Calculated properties

compound; symmetry; case; functional; remark; result
CHClI⁺ → CHCl⁺ + I (gas phase); -; -; ωB97M-V//ωB97X-D3(BJ); not checked against measurements; dissociation energy at 0 K 3.40 eV
reaction Ni(Cp)* → Ni(cyclo[CCHCHCHCH])* + H* on Al/Ni-terminated NiAl(110) precovered with 1.8 Ni(Cp) per nm²; -; A = 1.64 nm²; r²SCAN+rVV10//rev-vdW-DF2; this method puts whole depositions too far uphill; reaction energy (each species adsorbed separately) 0.72 eV
wurtzite AlN doped with 33.3% Lu on the cation sites; -; (0001) film, in-plane biaxial strain +3%, a single quasi-random Al32Lu16N48 configuration; r²SCAN+rVV10; -; "density 6.037 g/cm³; effective polar phonon frequency (perpendicular to c) 542 cm-1; effective polar phonon frequency (along c) 436 cm-1"
gas-phase ligand exchange TiCpCl3 + Al(CH3)3 → Ti(CH3)CpCl2 + Al(CH3)2Cl; -; -; CCSD(T)//ωB97X-D3(BJ); not checked against measurements; reaction enthalpy at 298 K -11.1 kJ/mol
O-vacancy defect in a-In-Ga-Zn-O of metal composition In:Ga:Zn = 1:4:1 (atomic); -; 32 sites able to capture electrons sampled, EF − E_CBM = 0; r²SCAN; "a learned potential made the glass; not checked against measurements"; "share of sites whose stable charge is 0 50 %; share of sites whose stable charge is +2 50 %"
wurtzite Al0.67Sc0.33N with Ga on 8.33% of the cation sites; -; (0001) film at -2% biaxial strain, one quasi-random Al28Sc16Ga4N48 cell; r²SCAN; the same calculation in r2SCAN+rVV10 missed its lab check; electromechanical coupling kt² 8.9 %
Ir(111), with a quarter layer of O in fcc hollows (2×2); -; "N atom (in C10H28N5Ta; bonded to 2 C and Ta; N-C 1.45 to 1.46 Å, N-Ta 2.01 Å; one of 3 alike) of reacted Ta(NMe2)5 (split into C10H28N5Ta (on Ir and O) and 2 × H (on Ir)), coverage 0.98 per nm²"; r²SCAN ΔSCF on r²SCAN+rVV10 geometries; "its lab check passed, but had no case like this; other products may be lower"; core-level N 1s binding energy (from the Fermi level, calibrated to one measured line) 397.75 eV
the Σ35 (513)[11-2] symmetric tilt grain boundary in CsCl-type IrAl; -; -; RPBE; not checked against measurements; work of separation 2.61 J/m²
orthorhombic Pbca (antipolar) ZrO2 doped with Si at a 3.12% cation-site fraction and made O-deficient by uncompensated vacancies on 3.12% of O sites; -; zero external stress, random alloy modelled by one Zr31SiO62 SQS; r²SCAN; not checked against measurements; calculated band gap (counting any defect levels) 1.4 eV
CHCHCHCHCCH on Mo(111); -; -; RPBE//rev-vdW-DF2; the same calculation in rev-vdW-DF2 missed its lab check; formation energy (against CH4(g) and H2(g)) 6.82 eV
MoSi2; I4/mmm; slip by [100] on (011), between atomic planes 0.97 Å apart, under 2% tensile biaxial strain in the plane; r²SCAN; not checked against measurements; "unstable stacking fault energy (relaxed only along the normal) 1815 mJ/m²; fraction of the slip at the energy's maximum (relaxed only along the normal) 0.5; greatest restoring stress (relaxed only along the normal) 18.98 GPa"
wurtzite GaN doped with 33.3% Y on the cation sites; -; (0001) epitaxial film, -3% biaxial strain, alloy modeled by one Ga32Y16N48 SQS, polarization reversal of 48 formula units along the lowest path found without constraints; DFT-LDA; not checked against measurements; switching barrier 54.5 meV per formula unit
4H-carborundum; -; complex formed by an Al-for-Si substitution and antisite C on the Si sublattice, 4H polytype, charge -1, C1 symmetry, local vibrational mode: the 3rd highest of 3, mostly of atoms other than the defect's C, in a phonon gap; HSE06 at r²SCAN's lattice; its lab check passed, but had no case like this; harmonic wavenumber 698 cm-1
TiN; Fm-3m; in shear on (110) along [001], other stresses relaxed; r²SCAN; -; "lowest phonon frequency (over a small supercell's wavevectors without the translations, negative if imaginary, at 21% shear strain) 3.52 THz; lowest phonon frequency (over a small supercell's wavevectors without the translations, negative if imaginary, at 28% shear strain) 1.58 THz"
SiF3I* → SiF2I* + F* on the Si/Ti-terminated C54-TiSi2(131) surface (lattice parameters a < b < c); -; -; r²SCAN+rVV10//rev-vdW-DF2; "the same calculation in rev-vdW-DF2 missed its lab check; DFT didn't follow the whole path"; "activation barrier from the adsorbed reactant 0.44 eV; energy of the transition state relative to the gas-phase reactant -0.51 eV"
N2H4(ads) on clean Rh(111); -; adsorbed as the whole molecule, 1.01 per square nanometre; RPBE; the same calculation in r2SCAN+rVV10 missed its lab check; adsorption energy (negative if bound) -0.66 eV
amorphous multicomponent oxide with In, Ga and Zn cations in a mole ratio of 1:3:2; -; "Ga atom (bonded to 4 O; 3.71 Å from the defect) at interstitial H (charge +1; as a hydroxyl; nearest metals Ga at 2.4 Å, Zn at 2.5 Å, Zn at 2.8 Å, Zn at 2.9 Å and Zn at 2.9 Å)"; r²SCAN; "not checked against measurements; a learned potential made the glass; without the cell's charged background, about 0.2 eV higher per unit of positive charge; with the core hole its sign may differ"; "initial-state Ga 1s binding-energy shift (relative to its element's mean in the defect-free film) 0.06 eV; initial-state Ga 1s binding-energy shift (relative to the same atom without the defect) 0.06 eV"
near-interface oxygen vacancy in a-HfO2/a-InGa3Zn2O8; -; at a depth of 6.3 Å in amorphous InGa3Zn2O8 from interface 2, with 3 Ga and 1 Zn nearest neighbors, EF = E_VBM of a-InGa3Zn2O8, relative to molecular O2; HISS; "one site in one model; a nearby site is lower; a lower state of another sort isn't counted; a lower structure may be missing; not checked against measurements"; formation energy (charge +2) -1.72 eV
methylated amorphous SiO2 with 2.8 Si-CH3/nm² and 1.4 OH/nm² (model of SiOCH); -; "reaction O-H* + Ru(dmbd)(CO)3 → O-Ru(CO)3(dmbd·H)* (Ru(dmbd)(CO)3 = tricarbonyl(2,3-dimethylbutadiene)ruthenium) at a full inhibitor layer of acetic acid (bound by AcOH + OH* → C2H3O2* + H2O; 0.7 per nm²), supercell area of 1.45 nm²"; HSE06-D3(BJ)//r²SCAN+rVV10; "not checked against measurements; an unconfirmed saddle; one patch of a glass that a learned potential made; the slab may have a lower form"; "transition-state energy (relative to the separated reactants) 1.84 eV; activation barrier (from the adsorbed state) 2.52 eV; shift of the transition-state energy by the inhibitor (inhibited less uninhibited surface, each at its best site) 1.32 eV"
monoclinic hafnium(IV) oxide; -; complex formed by a F-for-O substitution and a Ti-for-Hf substitution, lowest-energy configuration for each charge state; r²SCAN; "the supercell may bias an open shell's anisotropy; not checked against measurements"; "slope of the formation energy with tensile biaxial strain in the (001) plane (charge 0) 38 meV/%; slope of the formation energy with tensile strain under uniaxial stress along [100] (charge 0) -2 meV/%"
wurtzite zinc monoxide; -; Be-for-Zn substitution; r²SCAN; -; Bader charge of the Be atom (defect charge 0) 1.77 e
amorphous In2O3 containing an H_i defect; -; sample mean; HSE06 + transition-state theory with r²SCAN prefactors; "a learned potential made the glass; the activation energy is too high, to judge by measurements"; activation energy of the defect's diffusivity (charge +1, 100 to 400 °C) 1.24 eV
an adlayer of CH3O on Si-terminated Mo5Si3(110); -; 1.01 nm² cell; optB88-vdW//rev-vdW-DF2; "not checked against measurements; the surface itself rearranges; may be far too high, as forms that rebuild the surface were set aside"; mean formation energy per adsorbate (12.9 per nm², against CH4(g), H2O(g) and H2(g)) 0.81 eV
SrTiO3 with the perovskite structure; -; (001) film clamped to the lattice of SrNbO3, space group Ima2, pseudocubic axes a ≤ b; DFT-LDA; not checked against measurements; "lattice constant a 3.976 Å; lattice constant b 3.976 Å; lattice constant c 3.766 Å; volume per formula unit 59.55 Å³; mean bond angle at the anions that join octahedra 166.3 degrees"
Zn/Zr co-substituted wurtzite AlN with cation-site fractions of 8.33% Zn and 8.33% Zr; -; (0001) film, in-plane biaxial strain 0%, a single quasi-random Al40Zn4Zr4N48 configuration; r²SCAN; the same calculation in r2SCAN+rVV10 missed its lab check; "optical permittivity perpendicular to c 4.68; optical permittivity along c 4.95"
scandium trialuminide; Pm-3m; freestanding 0.71 nm thick membrane with (111) surface orientation, made, thickness: 3 atomic layers, top-side adsorbate: ordered F at 3.5 atoms/nm², temperature: 300 K, transport direction: [1-21]; PBEsol on rescaled r²SCAN geometries; not checked against measurements; "ballistic conductance per width (Fermi level shifted by -0.2 eV) 3.35 G₀/nm; ballistic conductance per width (Fermi level shifted by -0.1 eV) 2.63 G₀/nm; ballistic conductance per width (Fermi level shifted by +0.1 eV) 3.52 G₀/nm; ballistic conductance per width (Fermi level shifted by +0.2 eV) 3.68 G₀/nm"
the reaction Al(N(CH3)2)Cl* → AlCl* + N(CH3)2* on Al/Co-terminated CoAl(110); -; -; RPBE//rev-vdW-DF2; -; activation barrier from the adsorbed reactant 0.73 eV
InGaZnO4 in a low-density amorphous state at 5.53 g/cm³; -; "O atom (bonded to 2 In and 2 Zn; 3.05 Å from the defect) at an O vacancy (charge 0; the missing O was bonded to 2 In and 1 Ga; nearest metals In at 1.5 Å, Ga at 1.7 Å, In at 2.5 Å, Zn at 3.2 Å and In at 3.5 Å)"; HSE06 on r²SCAN geometries; "such values missed their lab check; a learned potential made the glass"; quadrupole coupling C_Q of ¹⁷O 2.74 MHz
Ta((CH3)3CN)(N(CH3)2) adsorbed on Si-terminated TaSi2(10-12); -; -; optB88-vdW//rev-vdW-DF2; the same calculation in rev-vdW-DF2 missed its lab check; formation energy (against Ta(s), CH4(g), NH3(g) and H2(g)) 1.82 eV
gas-phase dissociative electron attachment e⁻ + YHEt2 → YHEt + C2H5⁻; -; -; PBE0-D3(BJ)//ωB97X-D3(BJ); not checked against measurements; thermochemical threshold energy at 0 K 3.10 eV
Si44N62H26 supercell representing amorphous SiN:H with 20 at% H; -; reaction Si-N + H2 → Si-H + H-N of one molecule with one Si-N bond, transition state at one 1.88 Å bond chosen for its low TS energy, attacked Si coordinated by 4 N, leaving N by 3 Si at 119° and 129° to that bond; r²SCAN+rVV10; the glass is a bond-switching model; "Bader charge of the attacked Si 3.04 e; Bader charge of the leaving N -2.19 e; Bader charge of the molecule's attacking H -0.08 e; Bader charge of the transferred H -0.02 e"
hydrolytic cleavage of the germanium–silicon bond of the SiGe model compound Ge(SiH3)(OH)2-SiH3 by H2O in an aqueous medium; -; direct mechanism in pure water, no adduct, 3 extra explicit H2O, alternative to the lowest-energy path found; PBE0-D3(BJ)/SMD//B3LYP-D4; "this method missed its lab check; ωB97M-V's barriers for Ge and SiGe are far above those from measured etch rates"; Gibbs energy barrier at 25 °C (largest rise from the reactants or any minimum reached first) 154.2 kJ/mol